Computed values

According to DFT (PBEsol), B2 CaHg has a density of 7.77 g/cc and a total density of states (TDOS) at EF of 0.57 per eV per atom.